an NMR calculation (GIPAW in r2SCAN-L) run on wurtz-stannite Ag2CdSiS4 finished: span of the ¹¹³Cd magnetic shielding tensor = 83.4 ppm